Calculations on C<sub>2</sub>NTaZr<sub>2</sub> (I4/mmm) with MACE-MPA-0 (machine-learned potential) yield a C44 of 153.7 GPa, a Poisson's ratio (Hill) of 0.241, an aggregate compressional wave velocity V<sub>P</sub> of 7.601 km/s, a transverse sound velocity v<sub>t</sub> of the polycrystalline aggregate of 4.439 km/s and a Debye temperature Θ<sub>D</sub> from the average sound velocity of 636.3 K. With PET-OMat-S (machine-learned potential), we obtain for BiTe<sub>2</sub>Ti (P-6m2) a C44 of 18.87 GPa and a Poisson's ratio (Hill) of 0.280. With PET-OMAD-S (machine-learned potential), we obtain for CaAuSb (P63mc) a C44 of 36.46 GPa, a Poisson's ratio (Hill) of 0.290, an aggregate compressional wave velocity V<sub>P</sub> of 3.463 km/s, a transverse sound velocity v<sub>t</sub> of the polycrystalline aggregate of 1.883 km/s and a Debye temperature Θ<sub>D</sub> from the average sound velocity of 217.8 K. With SevenNet-l3i5+D3(BJ) (machine-learned potential), we obtain for NaGaSbH (P3m1) a C44 of 13.02 GPa, a Poisson's ratio (Hill) of 0.322, an aggregate compressional wave velocity V<sub>P</sub> of 3.243 km/s, a transverse sound velocity v<sub>t</sub> of the polycrystalline aggregate of 1.662 km/s and a Debye temperature Θ<sub>D</sub> from the average sound velocity of 201.9 K. Calculations on AgCdCuS<sub>4</sub>Sn (I-4) with PET-MAD-S 1.6 (machine-learned potential) yield a C44 of 25.42 GPa, a Poisson's ratio (Hill) of 0.373, an aggregate compressional wave velocity V<sub>P</sub> of 4.176 km/s, a transverse sound velocity v<sub>t</sub> of the polycrystalline aggregate of 1.880 km/s and a Debye temperature Θ<sub>D</sub> from the average sound velocity of 222.6 K. With PET-MAD-S 1.6+D3(BJ) (machine-learned potential), we obtain for Ba<sub>2</sub>CuLiP<sub>2</sub> (P-6m2) a C44 of 36.72 GPa, a Poisson's ratio (Hill) of 0.226, an aggregate compressional wave velocity V<sub>P</sub> of 4.540 km/s, a transverse sound velocity v<sub>t</sub> of the polycrystalline aggregate of 2.701 km/s and a Debye temperature Θ<sub>D</sub> from the average sound velocity of 310.1 K. With LDA, we obtain for Ga<sub>2</sub>SnTe (I-42d) a C44 of 33.77 GPa, a Poisson's ratio (Hill) of 0.263, an aggregate compressional wave velocity V<sub>P</sub> of 3.853 km/s, a transverse sound velocity v<sub>t</sub> of the polycrystalline aggregate of 2.185 km/s and a Debye temperature Θ<sub>D</sub> from the average sound velocity of 236.6 K. Calculations on Ti3NbCN3 (P4/mmm) with SevenNet-l3i5 (machine-learned potential) yield a C44 of 118.2 GPa, a Poisson's ratio (Hill) of 0.282, an aggregate compressional wave velocity V<sub>P</sub> of 8.884 km/s, a transverse sound velocity v<sub>t</sub> of the polycrystalline aggregate of 4.893 km/s and a Debye temperature Θ<sub>D</sub> from the average sound velocity of 749.8 K. Calculations on Ga<sub>3</sub>In<sub>4</sub>Sb<sub>7</sub> (R3m) with PET-OMAD-S (machine-learned potential) yield a C44 of 20.17 GPa, a Poisson's ratio (Hill) of 0.284, a H<sub>V</sub> (empirical estimate) of 3.383 GPa, an aggregate compressional wave velocity V<sub>P</sub> of 3.629 km/s, a transverse sound velocity v<sub>t</sub> of the polycrystalline aggregate of 1.993 km/s and a Debye temperature Θ<sub>D</sub> from the average sound velocity of 208.4 K. With SevenNet-l3i5 (machine-learned potential), we obtain for Al<sub>5</sub>Co (I4/mcm) a C44 of 33.73 GPa, a Poisson's ratio (Hill) of 0.340, an aggregate compressional wave velocity V<sub>P</sub> of 6.370 km/s, a transverse sound velocity v<sub>t</sub> of the polycrystalline aggregate of 3.135 km/s and a Debye temperature Θ<sub>D</sub> from the average sound velocity of 419.8 K. With MACE-MPA-0 (machine-learned potential), we obtain for Cu<sub>4</sub>Zn<sub>5</sub> (I4/mmm) a C44 of 65.52 GPa, a Poisson's ratio (Hill) of 0.357, an aggregate compressional wave velocity V<sub>P</sub> of 4.187 km/s, a transverse sound velocity v<sub>t</sub> of the polycrystalline aggregate of 1.974 km/s and a Debye temperature Θ<sub>D</sub> from the average sound velocity of 280.2 K. With SevenNet-l3i5 (machine-learned potential), we obtain for BBr<sub>2</sub>MgO<sub>3</sub>RbZn (R3) a C44 of 5.42 GPa, a Poisson's ratio (Hill) of 0.299, an aggregate compressional wave velocity V<sub>P</sub> of 3.548 km/s, a transverse sound velocity v<sub>t</sub> of the polycrystalline aggregate of 1.899 km/s and a Debye temperature Θ<sub>D</sub> from the average sound velocity of 216.4 K. Calculations on TlGa3Al2As6 (P3m1) with GGA-PBEsol yield a C44 of 28.48 GPa, a Poisson's ratio (Hill) of 0.273, an aggregate compressional wave velocity V<sub>P</sub> of 4.554 km/s, a transverse sound velocity v<sub>t</sub> of the polycrystalline aggregate of 2.546 km/s and a Debye temperature Θ<sub>D</sub> from the average sound velocity of 293.1 K. Calculations on Mn3Fe (Pm-3m) with r²SCAN yield a C44 of 210.2 GPa, a Poisson's ratio (Hill) of 0.291, an aggregate compressional wave velocity V<sub>P</sub> of 7.594 km/s, a transverse sound velocity v<sub>t</sub> of the polycrystalline aggregate of 4.120 km/s and a Debye temperature Θ<sub>D</sub> from the average sound velocity of 628.9 K. Calculations on Mn2P (I4/mcm) with PET-OMat-S (machine-learned potential) yield a C44 of 66.54 GPa, a Poisson's ratio (Hill) of 0.255, an aggregate compressional wave velocity V<sub>P</sub> of 5.585 km/s, a transverse sound velocity v<sub>t</sub> of the polycrystalline aggregate of 3.204 km/s and a Debye temperature Θ<sub>D</sub> from the average sound velocity of 476.1 K. With PET-MAD-S 1.6 (machine-learned potential), we obtain for Mg5PdGa (P4/mmm) a C44 of 35.79 GPa, a Poisson's ratio (Hill) of 0.269, an aggregate compressional wave velocity V<sub>P</sub> of 4.906 km/s, a transverse sound velocity v<sub>t</sub> of the polycrystalline aggregate of 2.758 km/s and a Debye temperature Θ<sub>D</sub> from the average sound velocity of 337.1 K. With MACE-MPA-0 (machine-learned potential), we obtain for ordered GaP<sub>0.8</sub>Sb<sub>0.2</sub> (I-4m2) a C44 of 49.37 GPa, a Poisson's ratio (Hill) of 0.278, a H<sub>V</sub> (empirical estimate) of 5.687 GPa, an aggregate compressional wave velocity V<sub>P</sub> of 5.275 km/s, a transverse sound velocity v<sub>t</sub> of the polycrystalline aggregate of 2.927 km/s and a Debye temperature Θ<sub>D</sub> from the average sound velocity of 344.1 K. Calculations on YGaN2 (P3m1) (on the lattice of YAlN2) with PET-OMat-S (machine-learned potential) yield a C44 of 14.52 GPa, a Poisson's ratio (Hill) of 0.411, an aggregate compressional wave velocity V<sub>P</sub> of 5.618 km/s, a transverse sound velocity v<sub>t</sub> of the polycrystalline aggregate of 2.184 km/s and a Debye temperature Θ<sub>D</sub> from the average sound velocity of 302.4 K. With MACE-MPA-0 (machine-learned potential), we obtain for Ga4B2As3Sb3 (P3m1) a C44 of 25.02 GPa, a Poisson's ratio (Hill) of 0.329, a H<sub>V</sub> (empirical estimate) of 3.507 GPa, an aggregate compressional wave velocity V<sub>P</sub> of 4.129 km/s, a transverse sound velocity v<sub>t</sub> of the polycrystalline aggregate of 2.086 km/s and a Debye temperature Θ<sub>D</sub> from the average sound velocity of 244.5 K. With MACE-MPA-0 (machine-learned potential), we obtain for Au<sub>2</sub>CaSe<sub>2</sub> (P-3m1) a C44 of 3.75 GPa and a Poisson's ratio (Hill) of 0.383. Calculations on LaZrNi2Ge2 (P-3m1) with SevenNet-0 (machine-learned potential) yield a C44 of 34.77 GPa, a Poisson's ratio (Hill) of 0.356, an aggregate compressional wave velocity V<sub>P</sub> of 4.571 km/s, a transverse sound velocity v<sub>t</sub> of the polycrystalline aggregate of 2.159 km/s and a Debye temperature Θ<sub>D</sub> from the average sound velocity of 273.5 K. With SevenNet-0 (machine-learned potential), we obtain for YSc3C2S2 (P3m1) a C44 of 72.25 GPa, a Poisson's ratio (Hill) of 0.239, an aggregate compressional wave velocity V<sub>P</sub> of 7.237 km/s, a transverse sound velocity v<sub>t</sub> of the polycrystalline aggregate of 4.236 km/s and a Debye temperature Θ<sub>D</sub> from the average sound velocity of 551.8 K. Calculations on KNSeSr<sub>2</sub> (P4/mmm) with PET-OMAD-S (machine-learned potential) yield a C44 of 19.15 GPa, a Poisson's ratio (Hill) of 0.171, an aggregate compressional wave velocity V<sub>P</sub> of 4.530 km/s, a transverse sound velocity v<sub>t</sub> of the polycrystalline aggregate of 2.855 km/s and a Debye temperature Θ<sub>D</sub> from the average sound velocity of 315.3 K. Calculations on Ag<sub>2</sub>PbSe<sub>2</sub> (I4/mmm) with PET-OMat-S (machine-learned potential) yield a C44 of 4.60 GPa, a Poisson's ratio (Hill) of 0.393, an aggregate compressional wave velocity V<sub>P</sub> of 2.912 km/s, a transverse sound velocity v<sub>t</sub> of the polycrystalline aggregate of 1.223 km/s and a Debye temperature Θ<sub>D</sub> from the average sound velocity of 143.3 K.